First-principles data

Task: estimate the DFT-r2SCAN result for Y₃V₂N₆ (space group I4/mmm).
Answer: plasma frequency 2.82 eV, rms Fermi velocity 4.03 ×10⁵ m/s, resistivity times mean free path 28.2 ×10⁻¹⁶ Ω m², lowest plasma frequency 1.04 eV, highest plasma frequency 3.37 eV and resistivity times mean free path along best axis 20.5 ×10⁻¹⁶ Ω m²

Task: estimate the r²SCAN+rVV10 result for Ag₂Te₂S (space group C2/m).
Answer: plasma frequency 3.20 eV, rms Fermi velocity 5.28 ×10⁵ m/s, resistivity times mean free path 26.5 ×10⁻¹⁶ Ω m², lowest plasma frequency 2.60 eV, highest plasma frequency 3.82 eV and resistivity times mean free path along best axis 20.5 ×10⁻¹⁶ Ω m²

Task: estimate the DFT-r2SCAN result for Rh₂GeAs (space group Pmc2₁).
Answer: reflectance (450 nm) 48 %, reflectance (550 nm) 53 %, reflectance (633 nm) 50 % and reflectance (650 nm) 50 %

Task: estimate the DFT-r2SCAN result for Ba2Pd4GeSb3 (space group P-4m2).
Answer: permittivity at 633 nm (ε1) -6.4 and permittivity at 633 nm (ε2) 8.6

Task: estimate the DFT-r2SCAN result for UAuGe (space group P6₃/mmc).
Answer: net magnetic moment 0.00 μB per atom

Q: What does DFT-r2SCAN give for Sc6In2N (space group Fm-3m)?
A: The electrons per atom (filled shells, Sc 3d) is 1.8, the band centre from the Fermi level (filled shells, Sc 3d) is -1.75 eV, the electrons per atom (filled shells, In 5s) is 1.2, the band centre from the Fermi level (filled shells, In 5s) is -6.20 eV, the electrons per atom (filled shells, In 5p) is 2.9 and the band centre from the Fermi level (filled shells, In 5p) is -2.10 eV.

Q: What does DFT-r2SCAN give for Ti₅Al₁₁ (space group P4mm)?
A: The reflectance (450 nm) is 54 %, the reflectance (550 nm) is 55 %, the reflectance (633 nm) is 55 % and the reflectance (650 nm) is 56 %.

Task: estimate the r²SCAN+rVV10 result for GeTeBr (space group C2/m).
Answer: mean Bader basin volume (Ge) 20.7 Å³, mean Bader basin volume (Te) 36.3 Å³ and mean Bader basin volume (Br) 37.3 Å³

Task: estimate the DFT-r2SCAN result for Sc₃FeGe₃ (space group C2/m).
Answer: states at the Fermi level 0.44 per eV per atom

Q: What does DFT-r2SCAN give for SrMg3Au3 (space group P63/m)?
A: The mean Bader basin volume (Sr) is 18.1 Å³, the mean Bader basin volume (Mg) is 9.7 Å³ and the mean Bader basin volume (Au) is 38.1 Å³.

Q: What does r²SCAN+rVV10 give for K₄Sc₃UTe₈ (space group R3̄m)?
A: The electrons per atom (filled shells, K 3p) is 6.0, the band centre from the valence band top (filled shells, K 3p) is -15.11 eV, the electrons per atom (filled shells, Sc 3d) is 1.6, the band centre from the valence band top (filled shells, Sc 3d) is -3.00 eV, the electrons per atom (filled shells, U 6d) is 2.1 and the electrons per atom (filled shells, U 5f) is 3.2.

Q: What does r²SCAN+U+rVV10 give for VBrCl₂ (space group P1̄)?
A: The electron density of states mass is 27 m_e, the effective density of conduction states at 300 K is 3.5e+21 per cm³, the distance to the next conduction band of its spin is 0.00 eV, the hole mass is 5.1 m_e, the hole density of states mass is 8.3 m_e and the effective density of valence states at 300 K is 6e+20 per cm³.

Q: What does DFT-r2SCAN give for LaCoRhAs₂ (space group P4/nmm)?
A: The site moments (Co) is 1.19 μB.

Task: estimate the DFT-r2SCAN result for Sr2ZnIn4Ga3 (space group P-4m2).
Answer: unscreened plasma energy of free electrons 4.54 eV, least unscreened plasma energy over polarisations 2.37 eV, lowest plasmon 11.68 eV, plasmonic quality −ε1/ε2 at 633 nm 0.03, sunlight absorbed by an opaque piece 38 % and daylight through a 10 nm film 16 %

Task: estimate the DFT-r2SCAN result for CaAu₂Ga₂ (space group I4/mmm).
Answer: states at Fermi level with spin-orbit coupling 0.44 per eV per atom

Task: estimate the DFT-r2SCAN result for La₄CO₃ (space group P2/c).
Answer: interband ε2 (3 eV) 2.0 and interband ε2 (5 eV) 2.8

Q: What does DFT-r2SCAN give for Sc₅NiAl₄ (space group P4/mmm)?
A: The interband ε2 (0.5 eV) is 32, the interband ε2 (0.75 eV) is 25, the interband ε2 (1 eV) is 22, the interband ε2 (1.25 eV) is 25, the interband ε2 (1.5 eV) is 28 and the interband ε2 (2 eV) is 24.

Q: What does DFT-r2SCAN give for Ti₃PdC₂ (space group P6₃/mmc)?
A: The interband ε2 (0.5 eV) is 50, the interband ε2 (0.75 eV) is 40, the interband ε2 (1 eV) is 25, the interband ε2 (1.25 eV) is 21, the interband ε2 (1.5 eV) is 25 and the interband ε2 (2 eV) is 22.

Q: What does DFT-r2SCAN give for Y₄Rh₃Ga₁₆ (space group P4/mmm)?
A: The permittivity at 633 nm (ε1) is -0.07 and the permittivity at 633 nm (ε2) is 31.

Task: estimate the r²SCAN+U shifted to the HSE06 gap result for CdInVF₆ (space group C2).
Answer: refractive index at 589 nm (at 38° from c) 1.64, refractive index at 589 nm (at 38° from a) 1.66 and refractive index at 589 nm (along b) 1.66

Q: What does DFT-HSE06 give for Rb₃Ag₂RhCl₉ (space group P3̄m1)?
A: The sizes of the largest moments within atomic spheres (Ag) is 0.15 μB and the sizes of the largest moments within atomic spheres (Cl) is 0.13 μB.

Q: What does DFT-r2SCAN give for Pt₄AuZn₅ (space group P4/mmm)?
A: The elastic constant (C11) is 284 GPa, the elastic constant (C12) is 112 GPa, the elastic constant (C13) is 153 GPa, the elastic constant (C33) is 208 GPa, the elastic constant (C44) is 63.2 GPa and the elastic constant (C66) is 55.2 GPa.

Task: estimate the DFT-HSE06 result for Ruddlesden-Popper Nd₄Co₃O₁₀ (space group P2₁/c) (remark: 4f moments left out).
Answer: sizes of the largest moments within atomic spheres (Co) 2.29 μB

Q: What does DFT-r2SCAN give for Ca₂NiPd₄As₃ (space group P4̄m2)?
A: The states at the Fermi level is 0.58 per eV per atom.